| Compound | System | Theory | Remark | Intensity-weighted mean harmonic frequency [cm^-1] |
|---|---|---|---|---|
| (101) surface of α-cristobalite SiO$_2$ with 4.9 Q³ silanols/nm² | band of the bend of CH bonded to two C and O (2 modes per cell) at the reacting site after the step O-HfCl3* + iPrOH → O-HfCl2(OiPr)* + HCl (earlier: HfCl4 binds at O-H and loses Cl as HCl), A$_{cell}$ = 1.6 nm² | GGA-PBEsol | such values missed their lab check in r2SCAN+rVV10; another conformer than in r2SCAN+rVV10; the product may have lower forms | 1297 |